Calculated properties

Within scalar-relativistic r²SCAN, a two-atom system of uncharged Ga and Y in free space (lowest-lying state found, unrestricted orbitals) is found to have a net number of unpaired electrons at 0.7 Å of 4, a net number of unpaired electrons at 0.8 Å of 4, a net number of unpaired electrons at 0.9 Å of 4, a net number of unpaired electrons at 1 Å of 0.00, a net number of unpaired electrons at 1.1 Å of 0.00 and a net number of unpaired electrons at 1.2 Å of 0.00.

An O atom (bonded to 3 Ga at 1.83 to 1.89 Å) in amorphous oxide with a metal composition of In:Ga:Zn = 2:2:1 (melt-quench model no. 2, without defects) was studied in HSE06 on r²SCAN geometries (remark: such values missed their lab check; a learned potential made the glass), where its NQCC C_Q for ¹⁷O equals 5.37 MHz.